DFT results

With r²SCAN + SOC, we obtain for Fe2 In1 La2 [Immm] an anisotropy constant K of 0.057 MJ/m³ and a magnetocrystalline anisotropy (MCA) of 0.021 meV per magnetic atom.